{"formula": "BaCa3SbTe2Cl", "sg": "#71", "xc": "PBEsol", "remark": "doubtful: the cell and its end members may not have kept one structure", "ΔE_mix vs. I4/mmm Ba4SbTe2Cl and I4/mmm Ca4SbTe2Cl [meV atom⁻¹]": 31.23}